{"formula": "Cs3AuPb2Sn2", "sg": "Pmmn, No. 59", "case": "(110)-oriented surface", "xc": "r2SCAN+rVV10", "ionization energy [eV]": 2.22}
{"formula": "HfV2O5", "sg": "Cc", "xc": "r2SCAN+U", "cell volume per atom [A^3/atom]": 10.8}
{"formula": "Pt3C", "sg": "Pnma, No. 62", "xc": "r²SCAN", "density ρ [g cm⁻³]": 17.76, "signed distance to the hull of all other phases (positive above) [meV per atom]": 332, "atomisation energy per atom [eV atom⁻¹]": 5.83, "electronic density of states at the Fermi level N(EF) [per eV per atom]": 0.32}
{"formula": "ZnCo2O4", "sg": "Imma", "case": "no spin", "xc": "r2SCAN+U", "density ρ [g cm⁻³]": 6.26}